First-principles data

compound	space group	case	theory	remark	result	experiment
Y2Si2O7 with an amorphous structure	-	reaction Y-O + H2O → Y-OH + H-O of one molecule with one Y-O bond, a single bond of length 2.32 Å selected for low TS energy, target Y bound to 8 O, departing O bound to 1 Si plus 2 Y at 100° and 163° from the bond	transition-state theory on r2SCAN+rVV10	not checked against measurements; a learned potential made the glass; other bonds change too; may be several orders of magnitude too high; the search is unsure in glasses with a metal; the attacked bond doesn't fully break; no tunnelling or back reaction	log10(k/s⁻¹) at 25 °C, with the molecule already next to the bond 4.0; base-10 logarithm of the per-bond reaction rate in s⁻¹ under equilibrium with the gas phase (p = 1 bar, T = 25 °C) 4.0	-
aminated m-HfO2(001) with 3.8 bridging NH2/nm² and 3.8 bridging OH/nm²	-	surface O atom (bonded to 2 Hf, and to Mo of the adsorbate; 0.4 Å below the adsorbate-free surface's top heavy atom) beside the adsorbed product of the step N-H* + MoO2Cl2 → N-MoO2Cl* + HCl, areal coverage of 0.95 per square nanometer	r2SCAN+rVV10	the surface is metastable, as it has a lower form; the product may have lower forms	O-Hf bond length (min) 2.09 Å; d_max(O–Hf) 2.11 Å; O–Mo(ads) bond length 2.00 Å	-
gas-phase ion-pair formation e⁻ + Hdmamp → (CH3)2NCH2C(CH3)2⁺ (rearranged) + OH⁻ + e⁻	-	parent molecule: 1-dimethylamino-2-methyl-2-propanol	r2SCAN-D4//ωB97X-D3(BJ)	not checked against measurements	thermochemical threshold at 0 K 7.75 eV	-
glassy InGaZnO4	-	Ga atom (bonded to 4 O; 3.80 Å from the defect) at interstitial H (charge -1; as a hydroxyl; nearest metals Ga at 2.6 Å, Zn at 2.6 Å, Zn at 2.8 Å, In at 2.9 Å and In at 3.1 Å)	LAK on r2SCAN geometries	such values missed their lab check; a learned potential made the glass; metals trap two of the electrons, and in HSE06 such forms are almost never as stable as charge +1	NQCC C_Q for Ga-71 -17.1 MHz	-
elementary step CCHC(O)CHC* + * → CCHCO* + CHC* on Ru(0001)	-	-	RPBE//rev-vdW-DF2	not checked against measurements	reaction energy at infinite separation of the adsorbed species 0.14 eV	-
Hf(NEtMe)4 adsorbed on amorphous SiO2 with 4.1 OH per nm²	-	coverage 0.69 per nm², intact	r2SCAN+rVV10	one small patch, and a learned potential made the glass; the surface is metastable, as it has a lower form; at best metastable, as a reacted form is lower in r2SCAN+rVV10	deformation energy of the substrate 2.80 eV; ΔE_def of the adsorbate 1.25 eV; interaction energy of the deformed adsorbate and surface -5.57 eV; adsorption energy contribution from nonlocal vdW correlation -0.96 eV	-
gas-phase ion-pair formation e⁻ + Si(nPr) → Si⁻ + nPr⁺ (rearranged) + e⁻	-	-	B2GP-PLYP-D3(BJ)//ωB97X-D3(BJ)	not checked against measurements	thermochemical threshold at 0 K 8.70 eV	-
Cl substituting for one Si atom at a depth of 2.5 Å in Si-terminated tetragonal WSi2(112)	-	-	rev-vdW-DF2	this method missed its lab check on pure metals; metastable, as a structure with a displaced host atom lies over 1 eV lower	ΔE for host + HCl(g) → host with Cl replacing one Si + ½ H2(g) + Si(s) 3.63 eV; segregation energy ΔE_seg referenced to a like site 4.4 Å beneath the surface (negative values favour this site) -0.12 eV	-
gas-phase reaction As(iBu)Cl2 → AsCl2 + iBu	-	-	PBE0-D3(BJ)	-	enthalpy of bond dissociation at 298 K 250.5 kJ mol⁻¹; reaction entropy change at 298 K, 1 bar 190 J/(mol K)	-
the reaction SiCl2CH3* → SiClCH3* + Cl* on Si-terminated TaSi2(10-12)	-	-	r2SCAN+rVV10//rev-vdW-DF2	not checked against measurements	reaction energy at infinite separation of the adsorbed species -0.41 eV	-
reaction SiH* → H* + Si* on Ni/Si-terminated NiSi(010) (axes b < a < c)	-	-	optB88-vdW//rev-vdW-DF2	not checked against measurements	reaction energy at infinite separation of the adsorbed species -0.05 eV	-
one Mn atom on a freestanding ML h-BN membrane with a single B-site vacancy (V_B)	-	-	rev-vdW-DF2 on r2SCAN+rVV10 geometries	the same calculation in r2SCAN+rVV10 missed its lab check	Eb at the lowest-energy site, relative to the free atom (positive = bound) 8.31 eV; energy at the penetration transition state, referenced to the free atom -7.57 eV; energy relative to an adatom on the pristine sheet at its deepest site -8.15 eV; energy difference between the penetration transition state and an adatom on the pristine sheet, positive if the transition state is higher -7.41 eV	-
amorphous Ga2O3	-	O atom (bonded to 3 Ga at 1.82 to 1.87 Å), defect-free, quenched sample 2	HSE06 on r2SCAN geometries	such values missed their lab check; a learned potential made the glass	¹⁷O quadrupolar coupling constant C_Q 5.30 MHz	-
gas-phase dissociative electron attachment e⁻ + GaMe(vinyl) → GaMe + C2H3⁻	-	-	CCSD(T)//ωB97X-D3(BJ)	not checked against measurements	thermochemical threshold at 0 K 1.07 eV	-
gaseous Hf(O)H2	-	name: dihydridooxohafnium	ωB97M-V//ωB97X-D3(BJ)	-	cation relaxation energy (E_rearranged − E_neutral geometry) -3.30 eV; anion relaxation energy (E_relaxed − E_neutral geometry) -0.02 eV	-
perovskite SrTiO3 with 1 Zr for Ti in 4 formula units	-	(001) film clamped to the lattice of SrRuO3, space group P1, pseudocubic axes a ≤ b	DFT (PBEsol)	not checked against measurements; functionals give different space groups; for one orientation of the dopants; the cell is polar, so this may be a frozen ferroelectric's response; omits the quantum motion that keeps real SrTiO3 non-polar; includes local shifts around the defects	ionic polarisation (point-charge model, formal valences) 11.3 μC cm⁻²	-
palladium(II,IV) fluoride (PdF3)	R-3c	-	RPBE//rev-vdW-DF2	not checked against measurements; counts from a falsely ferromagnetic state of an element; open d shells are described poorly without a U	ΔHf -1.2 eV per atom	Pd2F6 (R-3): formation enthalpy = -967.4 kJ/mol, or -1.253 eV/atom (298.15 K, fluorine bomb calorimetry)
amorphous In-Ga-Zn oxide (In:Ga:Zn = 1:3:2)	-	O atom (neighbours Ga at 1.84 Å (which has 4 O), Ga at 1.88 Å (5 O), In at 2.15 Å (6 O)), defect-free, quenched sample 3, 1 eV broadening, energy scale calibrated to ZnO's measured peak	r2SCAN with a full core hole	not checked against measurements; a learned potential made the glass	maximum cross-section σ_max of the 1st of 2 O K-edge absorption peaks 1.05 Mb; cross section at the 2nd of 2 maxima in the O K-edge NEXAFS 1.02 Mb	-
ligand redistribution MoO2Cl2(g) + AlH(CH3)2(g) → MoH(O)2Cl(g) + Al(CH3)2Cl(g)	-	-	PBE0-D3(BJ)//ωB97X-D3(BJ)	not checked against measurements	ΔrH(298 K) -41.6 kJ mol⁻¹	-
elementary step MoOCl* + * → MoCl* + O* on Mo(110)	-	-	r2SCAN+rVV10//rev-vdW-DF2	this method puts whole depositions too far uphill	reaction energy at infinite separation of the adsorbed species -0.01 eV	-
amorphous 4:2:3 indium-gallium-zinc oxide	-	Zn atom (bonded to 4 O; 2.30 Å from the defect) at interstitial H (charge +1; as a hydroxyl; nearest metals Zn at 2.3 Å, Zn at 2.4 Å, In at 2.7 Å, In at 2.8 Å and Ga at 2.9 Å)	LAK on r2SCAN geometries	such values missed their lab check; a learned potential made the glass; the structure isn't a minimum in HSE06; includes a lasting rearrangement of the glass	zinc-67 quadrupolar coupling C_Q 12.5 MHz	-
H-covered Si(100)-p(2×1) with all dimers doubly occupied (one H per dimer Si)	-	C atom (in CH3Zn; bonded to 3 H and Zn) of reacted ZnMe2 (split into CH3Zn (on Si) and CH3 (on Si)), areal coverage of 0.85 per square nanometer	r2SCAN on r2SCAN+rVV10 geometries	other products may be lower	atoms-in-molecules (AIM) charge on C in the ground state -0.38 e	-
fragmentation of gaseous BCl2(NH3)⁺ to BCl(NH3)⁺ and a neutral Cl atom	-	-	ωB97M-V//ωB97X-D3(BJ)	not checked against measurements	E_diss at 0 K 5.43 eV	-
dissociative attachment process e + SiF4 → F + SiF3⁻ in the gas phase	-	-	CCSD(T)//ωB97X-D3(BJ)	not checked against measurements	thermochemical threshold at 0 K 4.71 eV	-